* bare Ru(0001) surface, band of the skeletal bend at C bonded to O and Ru (mixed with the skeletal bend at Ru bonded to C and 9 Ru; 2 modes per cell) at the reacting site after the step W(CO)6 → W(CO)5* + CO*, A_cell = 1.0 nm²: r2SCAN+rVV10 (remark: the product may have lower forms) contribution of the assigned motion to the band 71 %
* amorphous SiO₂ surface carrying 4.1 × 10¹⁴ OH/cm², band of the bend of OH bonded to Si (mixed with the Si-O stretch of OH bonded to Si; 2 modes per cell) at the reacting site after the step O-H* + O-HfI3* → (O)2HfI2* + HI (earlier: HfI4 binds at O-H and loses I as HI), A_cell = 1.5 nm²: r2SCAN+rVV10 (remark: one small patch, and a learned potential made the glass; the product may have lower forms; less sure, as it couples to atoms that were held) contribution of the assigned motion to the band 60 %